## N-doped amorphous In-Zn-O (one N_O, In:Zn = 2:1), O site originally coordinated by four In atoms at 2.07, 2.15, 2.23 and 2.52 Å
r2SCAN results
remark: a learned potential made the glass; not checked against measurements, and a related check on crystals missed; a single hole may be bound too weakly; one site in one model
correlation energy U: -0.28 eV

## AlHCl2 adsorbate on the Al/Ni-terminated NiAl(110) facet
RPBE//rev-vdW-DF2 results
remark: the same calculation in rev-vdW-DF2 missed its lab check
adsorbate binding energy (negative = attractive): -1.17 eV
reaction energy of formation from solid aluminum, gaseous HCl and gaseous H2: -2.79 eV

## monoclinic HfO2 in #14, O interstitial neighboring Sn incorporated on the Hf sublattice, charge +2, C1 symmetry, local vibrational mode: the only one
PBEsol at r2SCAN's lattice results
remark: its lab check passed, but had no case like this; may lie within the host's longitudinal optical band
harm. freq.: 843 1/cm

## the gas-phase dissociative ionization e⁻ + SiH3(Me-amd) → SiH3⁺ + Me-amd + 2 e⁻, Me-amd: N,N'-dimethylacetamidinato
CCSD(T)//ωB97X-D3(BJ) results
remark: not checked against measurements
0 K thermochemical limit for the reaction: 12.03 eV

## amorphous InGaO_x (In/Ga = 1/5), O atom (neighbours Ga at 1.80 Å (which has 3 O), Ga at 1.91 Å (5 O), In at 2.28 Å (6 O); 2.0 Å from the defect) at an O vacancy (charge +1; the missing O was bonded to 3 Ga; nearest metals Ga at 1.7 Å, Ga at 1.9 Å, Ga at 2.2 Å, Ga at 3.4 Å and Ga at 3.5 Å)
LAK on r2SCAN geometries results
remark: not checked against measurements; a learned potential made the glass; this form is never the stable one in HSE06
isotropic hyperfine interaction constant of the ¹⁷O nucleus: -41.6 MHz
¹⁷O hyperfine coupling Axx (smallest-magnitude principal value): -28.1 MHz
intermediate-magnitude principal value of the ¹⁷O hyperfine tensor: -28.6 MHz
oxygen-17 principal hyperfine parameter A of largest magnitude: -68.2 MHz

## the gas-phase dissociative electron attachment e⁻ + Hf(NMe2)3(NEtMe) → Hf(NMe2)3⁻ + NEtMe
r2SCAN-D4//ωB97X-D3(BJ) results
remark: not checked against measurements
0 K thermochemical limit for the reaction: 3.76 eV

## glassy In2O3, O atom (bonded to 4 In; 3.62 Å from the defect) at interstitial H (charge +1; as a hydroxyl; nearest metals In at 2.7 Å, In at 2.7 Å, In at 2.8 Å, In at 3.1 Å and In at 3.3 Å)
r2SCAN results
remark: not checked against measurements; a learned potential made the glass; includes a lasting rearrangement of the glass; without the cell's charged background, about 0.2 eV higher per unit of positive charge; with the core hole its sign may differ
initial-state O 1s core-level binding energy shift relative to the O average in the defect-free film: -0.07 eV
change in the atom's initial-state O 1s binding energy on introducing the defect: -0.01 eV

## wurtzite Al0.75Sc0.25N with Si on 4.17% of the cation sites and C on 4.17% of the anion sites, stress-free, one quasi-random Al34Sc12Si2C2N46 cell
LDA results
open-circuit LA velocity along c, vL^D: 9.08 km/s

## amorphous oxide with a metal composition of In:Ga:Zn = 5:1:6, In atom (with a share of the trapped electrons; neighbours O at 2.10, 2.10 and 2.13 Å; nearest metal Ga at 2.59 Å; 1.78 Å from the defect) at an O vacancy (charge 0; the missing O was bonded to 2 In and 1 Ga; nearest metals Ga at 1.5 Å, In at 1.8 Å, Zn at 3.2 Å, In at 3.3 Å and Zn at 3.4 Å)
LAK ΔSCF on r2SCAN geometries results
remark: not checked against measurements; a learned potential made the glass; includes a lasting rearrangement of the glass
In 3d XPS binding energy shift vs. the mean over In atoms in the defect-free film: -0.58 eV

## beta-SiC, F incorporated on the C sublattice, most favourable atomic arrangement for each defect charge
DD-r2SCAN results
remark: not checked against measurements
minimum principal component of the elastic dipole tensor, charge state +3, Fermi level at the valence band maximum (positive for expansion): 4.5 eV
middle of the three eigenvalues of the elastic dipole P, charge state q = +3, Fermi level pinned at the VBM, P > 0 for expansion: 7.5 eV
most positive principal value of the elastic dipole tensor for charge state +3, Fermi level pinned at the VBM (positive for an expansive defect): 7.5 eV

## AlH3(ads) on Rh(111)
rev-vdW-DF2 results
remark: this method missed its lab check on binding energies
ΔG of adsorption at 200 °C and a pressure of 10 Pa, harmonic adsorbate model: -2.56 eV
ΔG of adsorption at 300 °C and a pressure of 10 Pa, harmonic adsorbate model: -2.33 eV
ΔG of adsorption at 400 °C and a pressure of 10 Pa, harmonic adsorbate model: -2.10 eV

## Si–N bond cleavage by aqueous HF2⁻ in the silicon nitride cluster model Si(NH2)2F-NHSiH3, 1 M etchant, 2 more waters treated explicitly, associative channel
r2SCAN-D4/SMD//B3LYP-D4 results
remark: this method missed its lab check; probably overstates the barrier, as another protonated group would leave first; ωB97M-V's Si-N barriers are far below those from measured etch rates
effective activation Gibbs energy at 25 °C (maximum rise above the lowest preceding minimum, reactants included): 58.0 kJ mol⁻¹
log10 of the Eyring rate constant per bond (s⁻¹) at 25 °C and 1 M etchant: 2.6

## densified SiO2 glass, one NO molecule
r2SCAN+rVV10 results
remark: not checked against measurements; the glass is a bond-switching model; the search can miss sites where the gas takes an electron or reacts
E_sol (most stable site, vs. free gas, < 0 if bound, median of 5 cells): -0.19 eV
energy of solution from the free gas into the most stable site, zero-point energy included (negative if bound, median of 5 simulation cells): -0.15 eV

## amorphous InGaO_x (In/Ga = 1/2), O atom (bonded to 3 Ga; 3.81 Å from the defect) (the lower in coupling of 2 such) at an O vacancy holding two H (charge 0; as two H on metals; the missing O was bonded to 4 Ga; nearest metals Ga at 1.6 Å, Ga at 2.1 Å, Ga at 2.3 Å, Ga at 2.3 Å and Ga at 3.2 Å)
LAK on r2SCAN geometries results
remark: such values missed their lab check; a learned potential made the glass
C_Q(¹⁷O): 5.15 MHz

## C2H4(ads) on Ru(10-11)
detailed balance with unit sticking on rev-vdW-DF2 results
remark: this method missed its lab check on binding energies
log10(kd/s⁻¹) for desorption at 200 °C: -0.6
log10(kd/s⁻¹) for desorption at 300 °C: 2.4
log10(kd/s⁻¹) for desorption at 400 °C: 4.5

## gas-phase reaction Se(NMe2)2 + NH3 → Se(NH2)(NMe2) + HNMe2
CCSD(T)//ωB97M-V results
remark: not checked against measurements; the barrier from the reactants' complex may be much higher
apparent enthalpy barrier of the single step at 298 K, relative to infinitely separated reactants: 135.3 kJ mol⁻¹

## amorphous In-Ga-Zn oxide (In:Ga:Zn = 2:1:1), O atom (bonded to 2 In, 1 Ga and 1 Zn; 3.63 Å from the defect) at interstitial H (charge -1; as a hydroxyl; nearest metals Zn at 2.1 Å, Zn at 2.3 Å, Ga at 2.3 Å, In at 2.7 Å and In at 3.0 Å)
LAK on r2SCAN geometries results
remark: such values missed their lab check; a learned potential made the glass; it may ionize in a larger cell; metals trap two of the electrons, and in HSE06 such forms are almost never as stable as charge +1
C_Q(¹⁷O): -2.31 MHz

## β-Si3N4(0001) with 6.0 NH2 and 6.0 NH per nm², band of the N-H stretch of hydrogen-bonded NH2 bonded to two Si (the higher in wavenumber of 2 such; one mode per cell) at the reacting site before the step N-MoF5* + NH3 → N-MoF4(NH2)* + HF (earlier: MoF6 binds at N-H and loses F as HF; one surface proton had also moved), 1.5 nm² cell
PBEsol results
remark: such values missed their lab check in r2SCAN+rVV10
harm. freq.: 2745 1/cm

## AlN(10-10), with one OH on each top Al and one H on each top N, band of the O-H stretch of weakly hydrogen-bonded OH bonded to Al (6 modes per cell), 0.9 nm² cell
PBEsol results
intensity-weighted mean harmonic frequency: 3615 1/cm

## pristine (-111) facet of m-ZrO2, I atom (bonded to 2 Zr of the surface) of reacted SiH2I2 (split into H2ISi (on O and Zr) and I (on Zr)), surface concentration Γ = 0.75 nm⁻²
HSE06 ΔSCF on r2SCAN+rVV10 geometries results
remark: not checked against measurements; other products may be lower
ΔEB(I 3d5/2) relative to Si-bonded I in SiH2I2 gas: -2.63 eV

## the transition state of the gas-phase reaction Hf(N(CH3)2)3Cp + C6H5OH → Hf(OC6H5)(N(CH3)2)3 + CpH, singlet path; second reactant: a molecular model of a phenolic hydroxyl; surface modeled: an oxidised carbon mask, or a resist
ωB97X-D3(BJ) results
r_H–C (forming bond): 1.32 Å
Mayer bond order of the forming H-C bond: 0.57

## monolayer of GeS isostructural with SnS, in a form with no polar shift, on its own relaxed lattice
r2SCAN results
remark: not checked against measurements
relative energy E_rel with the polar configuration as reference: 292.47 meV per 4-atom cell

## calcium–nickel neutral-atom pair in isolation, lowest-energy state found, with respect to the isolated atoms
scalar-relativistic MP2 results
remark: not checked against measurements
interaction energy ΔE_int at 0.5 Å: 1049.5 eV
interaction energy ΔE_int at 0.6 Å: 545.6 eV
interaction energy ΔE_int at 0.7 Å: 294.5 eV
interaction energy ΔE_int at 0.8 Å: 168.3 eV
interaction energy ΔE_int at 0.9 Å: 100.4 eV
interaction energy ΔE_int at 1 Å: 60.59 eV

## Y-doped polar orthorhombic ZrO2 (Pca2₁) with Y on 6.25% of cation sites and charge-compensating vacancies on 1.56% of O sites, epitaxially strained to the (111) plane of the polar phase at +2% biaxial strain, in its own lowest-energy orientation, single Zr30Y2O63 SQS
LDA results
remark: not checked against measurements
theoretical energy gap (counting any defect levels): 3.39 eV